{"formula": "SnSi4C5", "sg": "I-4m2", "xc": "DFT (PBE)", "computed widest gap near the Fermi level [eV]": 1.141, "computed gap between filled and empty levels [eV]": 1.141}